With rev-vdW-DF2//r2SCAN+rVV10, we obtain for the reaction Y* + 3 HCl(g) + pyridine(g) → Y vacancy holding 3 H + YCl3(py)(g) (py = pyridine) at a top Y atom (originally bonded to 5 O) on clean Y2O3(111) surface of the bixbyite phase (1.94 nm² cell) (remark: not checked against measurements) a ΔE_rxn per atom removed (overall reaction) of -1.68 eV.